With r2SCAN meta-GGA, we obtain for the point defect Li_Ge in GeSi₃ (#115) (an ordered alloy) a distance from the Li atom to its nearest neighbour, Si (charge -2) of 2.35 Å and a displacement of the Li atom from the lattice site (charge -2) of 0.04 Å.